Computed values

Crystal & System & Functional & Remark & Result \\
\hline
amorphous InGaZnO4 (cooled at 270 K/ps) & Zn atom (bonded to 4 O; 3.19 Å from the defect) (the lower in shift of 2 such) at an O vacancy holding two H (charge +2; as one H on metal and a hydroxyl; the missing O was bonded to 3 Zn; nearest metals Zn at 1.8 Å, Zn at 2.2 Å, Zn at 2.5 Å, Zn at 3.2 Å and In at 3.7 Å) & r2SCAN & not checked against measurements; a learned potential made the glass; without the cell's charged background, about 0.2 eV higher per unit of positive charge; with the core hole its sign may differ & initial-state Zn 1s core-level binding energy shift relative to the Zn average in the defect-free film -0.03 eV; initial-state Zn 1s core-level binding energy shift relative to the same atom in the defect-free structure 0.08 eV \\
CCHCHCHCC on the (111) surface of iridium precovered with 5.8 oxygen atoms per nm² & simulation cell of 1.03 nm² in the surface plane & rev-vdW-DF2 & this method missed its lab check on clean surfaces & formation energy with CH₄(g) and H₂(g) as reference states 7.33 eV; shift in adsorption energy vs. the clean surface (positive if weaker) 1.06 eV \\
A-type La₂O₃ & Vac_O–Vac_O pair, charge -2, spin 1, on the O site with 6 La at a mean 2.73 Å and the O site with 4 La at a mean 2.39 Å, about Cs symmetry & PBEsol on HSE06 geometries & - & N↑ − N↓ summed over all La atoms 1.34 electrons; N↑ − N↓ summed over all O atoms 0.66 electrons \\
the reaction CH3N(CH3)CH2C(CH3)O* + O* → CH3N(CH3)CH2C(CH2)O* + OH* on Cu(111) & - & harmonic transition-state theory on r2SCAN+rVV10//rev-vdW-DF2 & the same calculation in rev-vdW-DF2 missed its lab check on barriers; a lower minimum lies just before the saddle & log10 of the forward rate coefficient in s⁻¹ per surface site at 200 °C, for unit coverages of the reactants 11.6; log10 of the forward rate coefficient in s⁻¹ per surface site at 300 °C, for unit coverages of the reactants 11.6; log10 of the forward rate coefficient in s⁻¹ per surface site at 400 °C, for unit coverages of the reactants 11.6 \\
the aqueous cleavage of the Si-Br bond of SiH2(SiH3)-Br (a cluster model of silicon after a halogen's etch) by water (helped by HF) & 3 further explicit waters, etchant at 1 mol/L, associative path & PBE0-D3(BJ)/SMD//B3LYP-D4 & this method missed its lab check; rough, as its top isn't a saddle & maximum Gibbs energy rise from the reactants or any on- or off-path minimum to a later transition state at 25 °C 39.1 kJ mol⁻¹; log10 of the Eyring rate constant per bond (s⁻¹) at 25 °C and 1 M etchant 5.9 \\
S substituting for Al at the metastable form of the coincidence interface of Al-terminated θ-CuAl2(001) with Ta-terminated WC-type TaN(0001) & 1.08 nm² of interface per solute atom, surface cell ratio 3:15, relative rotation 15°, residual TaN strain 0.1% / -3.7% & r2SCAN & this method missed its lab check; an idealized interface, with no sites tried inside the TaN; the clean interface may be only metastable; the fracture surfaces are metastable; the host has moments that may be an artifact; the conductor would break within itself first & ΔW_sep per solute atom (Rice-Wang), solute on the CuAl₂ fracture surface, negative for embrittlement -2.53 eV; change in work of separation per unit area, solute on the CuAl₂ fracture surface -0.38 J/m² \\
aluminum substituted for titanium at the (113) twin boundary in C54-structured TiSi₂ & one solute atom per 0.72 nm², substituted for Ti lying 1.2 Å from the boundary plane, a and c taken as the shortest and longest axes & r2SCAN & not checked against measurements & solute segregation energy, referenced to a substitutional site in bulk TiSi₂ (negative values favour segregation) -1.39 eV \\
O vacancy with added 2 H near the interface of HfO2 on Si(001) & 0.3 Å into the amorphous HfO2 from interface 1, the upper (001) face of Si against HfO2 & HSE06 & one site in one model; the passivant doesn't stay bonded at the defect; its depth differs with its charge; this method missed its lab check & isotropic 29Si hyperfine parameter at the most spin-polarized atom in charge state +3 -299.4 MHz \\